r2SCAN+U run on monoclinic nickel niobate (#12) finished: maximum spin moment within an atomic sphere = 1.69 Bohr magnetons
r²SCAN run on hexagonal CoTi5 (#194) finished: ρλ along the worst axis = 17.6 ×10⁻¹⁶ Ω m², degree of transport spin polarisation = 16 %
r²SCAN run on tetragonal AgYLa2 (#99) finished: density of states at the Fermi level = 0.84 per eV per atom
r²SCAN run on RaSn(BO3)2 (R-3) finished: average Ra Bader charge = 1.72 e, average Sn Bader charge = 2.70 e, average B Bader charge = 2.42 e, average O Bader charge = -1.54 e
r2SCAN+rVV10 run on C16H18ClNO3 (P-1) finished: DOS effective mass md* of the conduction band = 6.9 m0, electron effective density of states (Nc) at 300 K = 4.5e+20 cm^-3, energy offset of the second conduction band from the first = 0.02 eV, effective mass (holes) = 3.4 m0, hole DOS effective mass = 4.0 m0, effective DOS Nv (T = 300 K) = 2e+20 cm^-3
r2SCAN+rVV10 shifted to the HSE06 gap run on Al3H7S (P3m1) finished: static index of refraction (electronic only) = 1.84, ion-clamped dielectric constant = 3.40, real part of the complex refractive index at 589 nm = 1.89, long-wavelength birefringence = 0.113, birefringence Δn at 589 nm = 0.129, Abbe no. = 26
r²SCAN run on tetragonal Pt4PdSc5 (#123) finished: CIE L* = 77, a* (CIELAB colour) = -7, b* coordinate in CIELAB colour space = 43, CIELAB chroma = 44
r²SCAN run on rhombohedral ScBiF6 (#148) finished: average Bi Bader charge = 2.33 e, average Sc Bader charge = 2.27 e, average F Bader charge = -0.77 e
r²SCAN run on Mg2WPt9 (P4/mmm) finished: CIE L* = 85, a* (CIELAB colour) = 2, b* coordinate in CIELAB colour space = 3, CIELAB chroma = 4
r²SCAN run on tetragonal Co4LaCaGe4 (#123) finished: theoretical VBM–CBM gap = 0.00 eV
r2SCAN+rVV10 run on triclinic C20H14Br4N6O6 (#2) finished: E_f = -0.17 eV per atom
r2SCAN shifted to the HSE06 gap run on monoclinic Ge2ON2 (#9) finished: static index of refraction (electronic only) = 1.93, ion-clamped dielectric constant = 3.74, real part of the complex refractive index at 589 nm = 1.97, long-wavelength birefringence = 0.084, birefringence Δn at 589 nm = 0.088, Abbe no. = 38; vs experiment: Ge2ON2 (phase not stated): refractive index = 1.8 (film, GeO2 layer nitrided by long ammonia anneal)
r2SCAN+rVV10 run on monoclinic Sn4AsTe2S (#10) finished: real part of the dielectric function at 633 nm = -9.0, imaginary dielectric function ε2(633 nm) = 49
r2SCAN+rVV10 run on TaNi2Se2S (P21/m) finished: plasma frequency = 1.70 eV, Fermi-surface rms average of vF = 1.81 ×10⁵ m/s, electrical resistivity times electron MFP = 34.4 ×10⁻¹⁶ Ω m², lowest Drude plasma frequency = 0.96 eV, largest principal plasma frequency = 2.43 eV, resistivity scaling figure of merit ρλ for the best axis = 18.2 ×10⁻¹⁶ Ω m²
r²SCAN run on tetragonal MgSrBa4 (#123) finished: NN Ba–Mg separation = 3.75 Å, closest Ba–Ba contact distance = 4.30 Å, closest Sr–Sr contact distance = 4.35 Å
r²SCAN run on orthorhombic Al2NiCa (#63) finished: volume = 18.6 Å^3/atom
r²SCAN run on orthorhombic Nb5B6 (#65) finished: elastic tensor component C11 = 564 GPa, elastic tensor component C12 = 125 GPa, elastic tensor component C13 = 169 GPa, elastic tensor component C22 = 564 GPa, elastic tensor component C23 = 156 GPa, elastic tensor component C33 = 492 GPa
r2SCAN+U run on Ta2WO6 (P42/mnm) finished: average electron effective mass = 1.10 m0
r²SCAN run on HfNiZn (P-62m) finished: mean interband ε″ (800–2500 nm) = 35
r²SCAN run on triclinic V3SbP6O24 (#1) finished: depth of the other spin channel's band edge below the valence band maximum = 1.58 eV, spin splitting between the conduction band edges = 0.43 eV
r²SCAN run on orthorhombic Cu4ZrHf2Si4 (#71) finished: average Hf Bader charge = 1.59 e, average Zr Bader charge = 1.49 e, average Cu Bader charge = -0.42 e, average Si Bader charge = -0.75 e
r2SCAN+rVV10 run on Y6SbAs2Se3 (C2/m) finished: hyperbolic window width = 0.00 eV, mean interband ε″ (800–2500 nm) = 5.4
r2SCAN+rVV10 shifted to the HSE06 gap run on Al(NH3)2I3 (C2/m) finished: refractive index at 589 nm at 3° to the c axis = 1.86, refractive index nearly perpendicular to (100) at a wavelength of 589 nm = 2.07, index of refraction for b-polarized light (589 nm) = 2.08
r²SCAN run on Hf2Rh (Fd-3m) finished: average Hf Bader charge = 1.15 e, average Rh Bader charge = -2.29 e
r²SCAN run on orthorhombic PdRbCsF4 (#47) finished: average electron effective mass = 5.40 m0
r²SCAN run on orthorhombic AlPd3Ca3 (#63) finished: optical absorption per unit volume of a small spherical particle in water between 400 and 700 nm = 37 μm²/μm³, optical absorption per unit volume of a small spherical particle in water between 700 and 1350 nm = 4.8 μm²/μm³
r²SCAN run on orthorhombic Ir3Ru4Fe (#31) finished: average Fe Bader charge = 0.72 e, average Ru Bader charge = 0.12 e, average Ir Bader charge = -0.40 e
r2SCAN+U run on BaTi8O16 (P-1) finished: bulk/shear modulus ratio = 2.65, longitudinal sound velocity = 6.81 km s⁻¹, transverse speed of sound = 3.41 km s⁻¹, average speed of sound = 3.83 km s⁻¹, θD = 494 K, minimum phonon thermal conductivity = 1.4 W/(m K)
r²SCAN run on orthorhombic ZnOs2U2 (#71) finished: optical absorption per unit volume of a small spherical particle in water between 400 and 700 nm = 9.9 μm²/μm³, optical absorption per unit volume of a small spherical particle in water between 700 and 1350 nm = 3.8 μm²/μm³
r2SCAN+rVV10 run on trigonal C7H10Cl3NO4 (#144) finished: nitrogen electric field gradient (Vzz) = 2.78 ×10²¹ V/m², (Vxx − Vyy)/Vzz at the N site = 0.85, magnitude of the N quadrupole coupling constant = 1.38 MHz, highest ν_NQR(N) = 1.32 MHz
r²SCAN run on La2YCo2B2N3 (I4/mmm) finished: cobalt electric field gradient (Vzz) = 5.21 ×10²¹ V/m², (Vxx − Vyy)/Vzz at the Co site = 0.00, magnitude of the Co quadrupole coupling constant = 52.9 MHz, highest ν_NQR(Co) = 11.3 MHz, boron electric field gradient (Vzz) = -0.95 ×10²¹ V/m², (Vxx − Vyy)/Vzz at the B site = 0.00
r2SCAN+rVV10 run on triclinic C12H14O2 (#2) finished: DOS effective mass md* of the conduction band = 5.8 m0, electron effective density of states (Nc) at 300 K = 3.5e+20 cm^-3, energy offset of the second conduction band from the first = 0.08 eV, effective mass (holes) = 6.2 m0, hole DOS effective mass = 6.7 m0, effective DOS Nv (T = 300 K) = 4.3e+20 cm^-3